## neltnerite (CaMn₆O₁₂Si)
r2SCAN+U results
mean Bader basin volume V_Bader of Ca: 10.5 Å^3
mean Bader basin volume V_Bader of Mn: 8.3 Å^3
mean Bader basin volume V_Bader of Si: 2.7 Å^3
mean Bader basin volume V_Bader of O: 12.5 Å^3

## CuGaAl (P4/nmm)
r²SCAN results
mean Bader basin volume V_Bader of Cu: 21.2 Å^3
mean Bader basin volume V_Bader of Ga: 16.8 Å^3
mean Bader basin volume V_Bader of Al: 9.1 Å^3

## Rb2PdBr3Cl (Amm2)
r2SCAN+rVV10 results
mean Bader basin volume V_Bader of Rb: 27.4 Å^3
mean Bader basin volume V_Bader of Pd: 23.7 Å^3
mean Bader basin volume V_Bader of Br: 37.9 Å^3
mean Bader basin volume V_Bader of Cl: 31.8 Å^3

## LuPb2 (I4/mmm)
r²SCAN results
mean Bader basin volume V_Bader of Lu: 18.7 Å^3
mean Bader basin volume V_Bader of Pb: 32.6 Å^3

## AlHfNTi₂ (P4/mmm)
r²SCAN results
mean Bader basin volume V_Bader of Hf: 16.2 Å^3
mean Bader basin volume V_Bader of Ti: 12.0 Å^3
mean Bader basin volume V_Bader of Al: 22.8 Å^3
mean Bader basin volume V_Bader of N: 11.6 Å^3

## MnAs2 (C2/m)
r²SCAN results
mean Bader basin volume V_Bader of Mn: 10.9 Å^3
mean Bader basin volume V_Bader of As: 20.0 Å^3

## GeOsRuTi (F-43m)
r²SCAN results
mean Bader basin volume V_Bader of Ti: 8.5 Å^3
mean Bader basin volume V_Bader of Ru: 16.1 Å^3
mean Bader basin volume V_Bader of Os: 18.6 Å^3
mean Bader basin volume V_Bader of Ge: 12.5 Å^3

## MoS₆W₂ (P-6m2)
r2SCAN+rVV10 results
mean Bader basin volume V_Bader of W: 12.7 Å^3
mean Bader basin volume V_Bader of Mo: 12.3 Å^3
mean Bader basin volume V_Bader of S: 21.7 Å^3

## I₄LiU (C2/m)
r2SCAN+rVV10 results
mean Bader basin volume V_Bader of Li: 4.3 Å^3
mean Bader basin volume V_Bader of U: 23.8 Å^3
mean Bader basin volume V_Bader of I: 50.8 Å^3

## Ga₂Mg₃S₆ (R3)
r²SCAN results
mean Bader basin volume V_Bader of Mg: 6.3 Å^3
mean Bader basin volume V_Bader of Ga: 12.7 Å^3
mean Bader basin volume V_Bader of S: 35.0 Å^3

## AsBaBiZn (I4/mmm)
r2SCAN+rVV10 results
mean Bader basin volume V_Bader of Ba: 28.1 Å^3
mean Bader basin volume V_Bader of Zn: 15.3 Å^3
mean Bader basin volume V_Bader of Bi: 37.6 Å^3
mean Bader basin volume V_Bader of As: 31.4 Å^3

## BCdHO₃ (P2₁/c)
r²SCAN results
mean Bader basin volume V_Bader of Cd: 14.4 Å^3
mean Bader basin volume V_Bader of H: 1.3 Å^3
mean Bader basin volume V_Bader of B: 1.6 Å^3
mean Bader basin volume V_Bader of O: 14.5 Å^3

## calcium difluoride (P-62m)
r²SCAN results
mean Bader basin volume V_Bader of Ca: 11.0 Å^3
mean Bader basin volume V_Bader of F: 12.7 Å^3

## Cd₂F₉Fr₃K (P-3m1)
r²SCAN results
mean Bader basin volume V_Bader of Fr: 37.0 Å^3
mean Bader basin volume V_Bader of K: 17.6 Å^3
mean Bader basin volume V_Bader of Cd: 13.4 Å^3
mean Bader basin volume V_Bader of F: 15.6 Å^3

## C₁₂H₂₆Cl₂N₂O₂ (P-1)
r2SCAN+rVV10 results
mean Bader basin volume V_Bader of C: 7.7 Å^3
mean Bader basin volume V_Bader of H: 5.6 Å^3
mean Bader basin volume V_Bader of O: 15.7 Å^3
mean Bader basin volume V_Bader of N: 9.9 Å^3
mean Bader basin volume V_Bader of Cl: 33.1 Å^3

## AlInN₂ (Pna2₁)
r²SCAN results
mean Bader basin volume V_Bader of In: 14.5 Å^3
mean Bader basin volume V_Bader of Al: 3.9 Å^3
mean Bader basin volume V_Bader of N: 16.2 Å^3